First-principles data

DFT-PBEsol predicts that the point defect Mg_i in c-boron nitride (neutral charge state) (remark: from a small supercell, whose images affect the defect strongly) has an on-site IFC of Mg (softest axis) of 28.7 eV/Å², an on-site force constant of Mg along the intermediate principal axis of 29.2 eV/Å² and an on-site spring constant k_max of magnesium in the direction of greatest stiffness of 60.7 eV/Å².